DFT results

## C36H36Fe2O2S2Sn [P1]
r2SCAN+rVV10 results
mean Bader basin volume (Fe): 10.1 Å³
mean Bader basin volume (Sn): 17.0 Å³
mean Bader basin volume (H): 6.6 Å³
mean Bader basin volume (C): 11.1 Å³
mean Bader basin volume (O): 18.0 Å³
mean Bader basin volume (S): 16.8 Å³